Simulation summary

At the PET-OMAD-S+D3(BJ) (machine-learned potential) level, InGaAlSb3 [C2221] (remark: without LO-TO splitting) shows a highest zone-center phonon frequency of 324 cm-1.

According to PBEsol, CdGaSbSe [R3m, No. 160] has a volume of 28.3 Å³/atom.

According to PBEsol+DMFT, Co2HfMn2Si4Zr [C222, No. 21] has a largest lasting moment of a d shell in the paramagnet of 0.514 μB, a largest instantaneous moment of a d shell of 1.900 μB and a mass enhancement of the quasiparticles of 1.386.

According to HSE06, CsLiNaS4Ta [I-4, No. 82] (at 2 GPa) has a theoretical smallest direct gap of 3.613 eV.

According to HISS, La2MgO6Sn [R-3, No. 148] has a lowest optical phonon at the zone centre (negative if imaginary) of -39.03 cm⁻¹.

At the PET-OMat-S (machine-learned potential) level, K2P2PbSn [P3m1, No. 156] shows an elastic constant C44 of 12.25 GPa, a Poisson's ratio (Hill average) of 0.242, a longitudinal speed of sound in a polycrystal of 3.230 km/s, a transverse speed of sound in a polycrystal of 1.884 km/s and an elastic Debye temperature of 197.2 K.

At the PBEsol level, Sc2SeSn [R-3m, No. 166] shows a formation energy of -1.15 eV/atom.

According to MACE-MPA-0 (machine-learned potential), As2BaO11Sb2 [R-3m, No. 166] has a volume of 16.4 Å³/atom.

According to r2SCAN, BaCrF6 [R-3m, No. 166] (at 8 GPa) has a net magnetic moment of 0.25 μB/atom.

At the PET-MAD-S 1.6 (machine-learned potential) level, BaW2O6 [C2/m] shows a volume of 15.2 Å³/atom.

According to HSE06+D3(BJ), Al2Ga2SSe4Te [Pm, No. 6] (remark: doubtful) has a mean electron effective mass of 0.31 m_e.

According to PBEsol, CdHgMgTe3 [P-4m2, No. 115] has a bulk modulus of 40 GPa.

At the HSE06 level, SiGe [Fmmm] (-1.5% biaxial strain in the (001) plane, other dimensions held) shows a theoretical band gap of 0.42 eV. As measured, Si0.5Ge0.5 (alloy, amorphous) has an optical gap of 1.43 eV (film, hydrogenated a-Si,Ge:H, about 50 at.% Ge, magnetron sputtered, Tauc plot).

At the HSE06 level, LiBa2CuP2 [P-6m2] shows a theoretical smallest direct gap of 1.216 eV and a hole mass (harmonic mean over directions) of 0.237 m_e.

According to HISS, ordered AlP0.875As0.125 [F-43m, No. 216] (on the lattice of Ga8P7As) has a theoretical smallest direct gap of 2.411 eV.

At the PBEsol level, ZrWSn2S8 [C2/m] shows a volume of 22.8 Å³/atom.

According to r2SCAN, Mg3Se2Te3Zn2 [R3m, No. 160] has a lowest optical phonon at the zone centre (negative if imaginary) of 28.91 cm⁻¹.

According to PBEsol, spinel MgO4V2 [Fd-3m, No. 227] (+1.6% uniaxial strain along [001]) (remark: not the ground state) has a lowest optical phonon at the zone centre (negative if imaginary) of -103.5 cm⁻¹.

According to r2SCAN, CeCoGe3 [I4mm, No. 107] (+1% uniaxial strain along [100]) (remark: doubtful) has a density of states within about 0.2 eV of the Fermi level of 0.975 states/eV per atom.

At the PBEsol level, AgIn2LaPt2 [Cccm, No. 66] shows a bulk modulus of 118 GPa.

According to PBEsol, Ca2SnTe3 [Immm] (+2% uniaxial strain along [010]) has a volume of 32.0 Å³/atom.

According to PBEsol, CdMgS3TeZn2 [Cm, No. 8] has a mean electron effective mass of 0.16 m_e.

According to PBEsol, I3PbRb [I4/mcm, No. 140] (remark: without LO-TO splitting) has a highest zone-center phonon frequency of 116 cm-1.

According to PET-OMAD-S (machine-learned potential), AgAu2ISe3Te [Cm, No. 8] (+1.5% uniaxial strain along [001]) (remark: without LO-TO splitting) has a highest zone-center phonon frequency of 216 cm-1.

At the rVV10 level, ZrMoS3Te [P3m1] shows a lowest optical phonon at the zone centre (negative if imaginary) of 23.17 cm⁻¹.

At the rVV10 level, Sc2TaZn6 [P6/mmm, No. 191] shows a density of states within about 0.2 eV of the Fermi level of 0.564 states/eV per atom.

According to TASK, Al5As6In2P [R3m, No. 160] has a theoretical band gap of 1.99 eV.

At the r2SCAN level, GeLi2MgS4 [I-4, No. 82] shows a formation energy of -1.22 eV/atom.

At the r2SCAN level, Sc3InY2N6 [P3m1] (remark: without LO-TO splitting) shows a highest zone-center phonon frequency of 625 cm-1.

According to TASK, BaSiF6 [Fm-3m] has a mean electron effective mass of 0.65 m_e.

According to PBEsol, N2Zr3 [R-3c, No. 167] has a density of states within about 0.2 eV of the Fermi level of 0.429 states/eV per atom.

According to PBEsol, BGaMo2 [P63/mmc, No. 194] has a lowest optical phonon at the zone centre (negative if imaginary) of 93.49 cm⁻¹, a resistivity from phonons at 300 K (in the basal plane) of 16.48 μΩ cm, a resistivity from phonons at 300 K (along c) of 35.07 μΩ cm, an electron-phonon coupling constant λ of 0.327 and an electrons' mean free path at 300 K of 6.920 nm.